Calculated properties

Q: What does r2SCAN+U give for cubic Cl8CoLi6 in Fm-3m?
A: The phonon contribution to the Helmholtz free energy (T = 50 K) is 35 meV per atom, the phonon contribution to the Helmholtz free energy (T = 100 K) is 32 meV per atom, the phonon contribution to the Helmholtz free energy (T = 200 K) is 17 meV per atom, the phonon contribution to the Helmholtz free energy (T = 298 K) is -9 meV per atom, the phonon contribution to the Helmholtz free energy (T = 600 K) is -132 meV per atom and the phonon contribution to the Helmholtz free energy (T = 1000 K) is -354 meV per atom.

Q: What does r2SCAN+rVV10 give for AgHg2InTe4 in I-42m (at 300 K)?
A: The median heat-carrier MFP is 12 nm, the median phonon group velocity (heat-carrying modes) is 1.4 km s⁻¹ and the median relaxation time of heat-carrying phonons is 8.7 ps.

Q: What does r²SCAN give for tetragonal Al3Ru2 in I4/mmm (at 300 K) (remark: metallic, and in good metals electrons carry most of the heat; the lattice part leaves out scattering by electrons, so may be too high)?
A: The κe (Wiedemann–Franz, 300 K) is 87 W/(m·K), the lattice thermal conductivity κL is 16 W/(m·K), the isotope-pure lattice thermal conductivity (LTC) is 17 W/(m·K), the κL at 100 nm grain size is 9.5 W/(m·K), the thermal diffusivity due to phonons is 6.2 mm²/s, the CV is 2.66 MJ/(m³ K) and the heat-capacity-weighted relative anharmonic linewidth (% of phonon frequency) is 0.72.

Q: What does r²SCAN give for orthorhombic Au4CdK2S4 in Ibam?
A: The rms displacement of K along the a axis at 298 K is 0.169 angstrom, the rms displacement u_rms of K along [010] at T = 298 K is 0.173 angstrom, the rms vibrational amplitude of potassium in the c direction at 298 K is 0.178 angstrom, the rms displacement of Cd along the a axis at 298 K is 0.148 angstrom, the rms displacement u_rms of Cd along [010] at T = 298 K is 0.195 angstrom and the rms vibrational amplitude of cadmium in the c direction at 298 K is 0.132 angstrom.

Q: What does r²SCAN give for CdBeS2 in Pmc21 (remark: signs depend on the cell's orientation)?
A: The piezoelectric coefficient d15 is -5.4 pC/N, the piezoelectric coefficient d24 is -4.6 pC/N, the piezoelectric coefficient d31 is -0.9 pC/N, the piezoelectric coefficient d32 is -2.4 pC/N and the piezoelectric coefficient d33 is 2.7 pC/N.

Q: What does r²SCAN give for Ba2In2O5 in C2/m (at 300 K)?
A: The lattice thermal conductivity along the a axis within a single 100 nm grain is 2.1 W/(m·K), the lattice thermal conductivity κL of an individual 100 nm crystallite along the b axis is 2.8 W/(m·K) and the intragranular κ_lat along the c axis (grain size 100 nm) is 2.0 W/(m·K).

Q: What does r²SCAN give for monoclinic BaBeFO4P in Cc?
A: The highest LO frequency of the IR-active modes is 1155 cm^-1.

Task: estimate the r2SCAN + SOC result for SrCaMgSbP in Cmc21 (remark: The undoped crystal's own electrons and holes change the coefficient by 10 μV/K or more up to 10¹⁸ per cm³ at 900 K, and the second set's often at heavier doping and lower temperature too. Those values hang on the gap, and on giving electrons and holes the same relaxation time. r2SCAN usually makes a gap too narrow. HSE06 gives these bands a gap of 1.39 eV).
Answer: σ/τ (undoped, 600 K) 6.8e-05 ×10¹⁸ per Ω m s and σ/τ (undoped, 900 K) 0.0053 ×10¹⁸ per Ω m s

Q: What does HSE06 + SOC give for hole-type charge carriers in orthorhombic K2Te2Zn in Ibam?
A: The peak relaxation-time-normalized power factor at 300 K is 7.5 ×10¹⁰ W/(m K² s), the peak relaxation-time-normalized power factor at 600 K is 16 ×10¹⁰ W/(m K² s) and the peak relaxation-time-normalized power factor at 900 K is 20 ×10¹⁰ W/(m K² s).

Q: What does r²SCAN give for zinc-blende BeS in F-43m?
A: The elastic stiffness constant C11 is 165 GPa, the elastic stiffness constant C12 is 64.1 GPa and the elastic stiffness constant C44 is 87.3 GPa.

Q: What does r2SCAN + SOC give for hole-type charge carriers in monoclinic lithium hexahydroxostannate (Li2Sn(OH)6) in P21/c (remark: The holes are so heavy that they may hop rather than move in bands, which the calculation assumes)?
A: The Seebeck coefficient at 600 K and a carrier concentration of 1e+18 cm⁻³ is 802 μV/K, the Seebeck coefficient at 600 K and a carrier concentration of 1e+19 cm⁻³ is 604 μV/K, the Seebeck coefficient at 600 K and a carrier concentration of 1e+20 cm⁻³ is 406 μV/K and the Seebeck coefficient at 600 K and a carrier concentration of 1e+21 cm⁻³ is 209 μV/K.

Q: What does r²SCAN give for half-Heusler CoSnV (at 600 K)?
A: The wavenumber below which modes carry 50% of the heat in a polycrystal with 100 nm grains is 94 cm^-1 and the wavenumber below which modes carry 90% of the heat in a polycrystal with 100 nm grains is 236 cm^-1.